Computed values

HSE06 on r2SCAN geometries run on a-InGaZnO₄ (cooling rate 3 K/ps), O atom (of a hydroxyl; neighbours Ga at 1.87 Å (which has 4 O), Zn at 2.00 Å (4 O); H at 0.989 Å; 0.99 Å from the defect) at interstitial H (charge +1; as a hydroxyl; nearest metals Ga at 2.3 Å, Zn at 2.4 Å, Zn at 2.5 Å, Ga at 2.6 Å and Zn at 3.2 Å) (remark: such values missed their lab check; a learned potential made the glass) finished: ¹⁷O NMR quadrupolar coupling parameter C_Q = 6.36 MHz, quadrupolar asymmetry = 0.52